Ni2SiO4 spinel
functional: DFT (PBEsol)
remark: doubtful
enthalpy of formation: -1.55 eV atom⁻¹
observed: formation enthalpy -328 kcal/mol (spinel, 298 K)

Nb3WSe4S4 in P1
functional: PBE+D3(BJ)
enthalpy of formation: -0.95 eV atom⁻¹

Y2Sc3AlN6 in Pmmm
functional: DFT (PBE)
enthalpy of formation: -1.56 eV atom⁻¹

GaAl4P3As2 in Imm2
functional: PET-MAD-S 1.6 (machine-learned potential)
enthalpy of formation: -0.64 eV atom⁻¹

Sn4S5Te2Se in Cm
functional: DFT (PBEsol)
enthalpy of formation: -0.33 eV atom⁻¹

CaCd3C4O12 in P-1
functional: MACE-MPA-0 (machine-learned potential)
enthalpy of formation: -1.73 eV atom⁻¹

SnGe3S2Se2 in Pm, two-dimensional crystal, 1 layer
functional: MACE-MPA-0 (machine-learned potential)
remark: doubtful: it includes the strain energy of another functional's geometry
enthalpy of formation: -0.26 eV atom⁻¹

spinel Y2CdSe4 in Fd-3m
functional: DFT (PBEsol)
enthalpy of formation: -1.51 eV atom⁻¹

RuMoIr2Si8 in P2/m
functional: PET-OMAD-S (machine-learned potential)
remark: doubtful: it relaxed to a cell whose proportions differ from the given one's by over 8%
enthalpy of formation: -0.35 eV atom⁻¹

chalcopyrite InGaSb2
functional: DFT (r2SCAN)
remark: doubtful: it includes the strain energy of another functional's geometry
enthalpy of formation: -0.24 eV atom⁻¹

RbKAl2F8 in Cmmm
functional: rSCAN
remark: doubtful: it includes the strain energy of another functional's geometry
enthalpy of formation: -3.64 eV atom⁻¹

Sc2Al3GaN6 in Cm
functional: DFT (r2SCAN)
remark: doubtful: it includes the strain energy of another functional's geometry
enthalpy of formation: -1.41 eV atom⁻¹